1. silicon diselenide [Pna2₁, no. 33]: r2SCAN+rVV10 DOS effective mass of electrons mde 2.89 m_e, effective electron mass mn* in the direction of lowest mass 0.39 m_e, electron effective mass in the heaviest direction 4.53 m_e, energy separation to the next conduction band at the CBM 0.53 eV, hole density-of-states effective mass 1.90 m_e, hole effective mass in the lightest direction 0.57 m_e
2. In3PS2 [P3m1]: r2SCAN+rVV10 DOS effective mass of electrons mde 0.14 m_e, effective electron mass mn* in the direction of lowest mass 0.09 m_e, electron effective mass in the heaviest direction 0.18 m_e, energy separation to the next conduction band at the CBM 1.39 eV, hole density-of-states effective mass 0.74 m_e, hole effective mass in the lightest direction 0.13 m_e
3. Ca₂FeN₂ [C2/m, no. 12]: r²SCAN DOS effective mass of electrons mde 2.69 m_e, effective electron mass mn* in the direction of lowest mass 0.45 m_e, electron effective mass in the heaviest direction 5.40 m_e, energy separation to the next conduction band at the CBM 0.20 eV, hole density-of-states effective mass 3.06 m_e, hole effective mass in the lightest direction 1.00 m_e
4. tetragonal thallium indium diselenide: r2SCAN+rVV10 DOS effective mass of electrons mde 0.426 m_e, effective electron mass mn* in the direction of lowest mass 0.406 m_e, electron effective mass in the heaviest direction 0.45 m_e, energy separation to the next conduction band at the CBM 1.70 eV, hole density-of-states effective mass 0.587 m_e, hole effective mass in the lightest direction 0.358 m_e